First-principles data

Formula & Space group & System & Method & Bulk modulus K [GPa] \\
\hline
AlCoY$_{2}$O$_{6}$ & P2$_{1}$/m, no. 11 & - & DFT-PBE & 193 \\
Co$_{3}$Ta & P6$_{3}$/mmc, no. 194 & - & DFT-r2SCAN & 253 \\
C14 Os$_{2}$Y & - & - & DFT-PBE & 211 \\
TiRuP & Pnma & no spin & DFT-r2SCAN & 232 \\